{"compound": "GaAs", "system": "boron atom occupying a gallium lattice site complexed with a gallium monovacancy, charge 0, spin 3/2, about Cs symmetry, nucleus: As with 1 B at 2.13 Å and 2 Ga at 2.49 to 2.50 Å, with the most spin", "method": "HSE06", "remark": "the ground state is unsure; the isotropic part lacks core polarization; in a test radical the isotropic part was over 25% off the all-electron value", "⁷⁵As isotropic hfcc [MHz]": 84.5, "⁷⁵As anisotropic hyperfine constant b (A∥ = a + 2b) [MHz]": 63.4}